DFT results

bare amorphous HfO2, tetrakis(dimethylamido)hafnium adsorbed on a full inhibitor layer of (dimethylamino)trimethylsilane (bound by SiMe3(NMe2) → SiC3H9* + C2H6N*; 0.8 per nm²), 1.19 nm² cell
functional: r2SCAN+rVV10
remark: one patch of a glass that a learned potential made
closest N···Hf contact, N of the molecule to Hf of the surface: 2.37 Å
closest Hf···O contact, Hf of the molecule to O of the surface: 2.21 Å
z-position of the precursor Hf relative to the top heavy atom of the undisturbed layer: -1.4 Å
sum of the Bader net atomic charges over the adsorbed molecule: 0.11 e